Computed values

At the LAK on r2SCAN geometries level, an O atom (bonded to 2 In, 1 Ga and 1 Zn; 3.03 Å from the defect) at interstitial H (charge -1; as H on metal; nearest metals Zn at 1.7 Å, Zn at 1.7 Å, Zn at 2.5 Å, Zn at 2.7 Å and In at 3.0 Å) in amorphous In-Ga-Zn-O (In:Ga:Zn = 2:1:3) (remark: such values missed their lab check; a learned potential made the glass; usually not the lowest form at this charge; includes a lasting rearrangement of the glass) shows a nuclear quadrupole coupling constant C_Q of ¹⁷O of 1.88 MHz.

According to HSE06 on r2SCAN geometries, an O atom (bonded to 1 In and 3 Zn; 2.93 Å from the defect) at interstitial H (charge -1; as H on metal; nearest metals Zn at 1.6 Å, In at 1.9 Å, Zn at 2.2 Å, Zn at 3.1 Å and In at 3.2 Å) in amorphous indium-zinc oxide (1:5 In:Zn) (remark: such values missed their lab check; a learned potential made the glass; usually not the lowest form at this charge; includes a lasting rearrangement of the glass) has a nuclear quadrupole coupling constant C_Q of ¹⁷O of 3.24 MHz.